formula; space group; functional; average volume per atom [Å³/atom]
triclinic W₃PoTe₁₂O₄₈; P1̄; r2SCANh; 12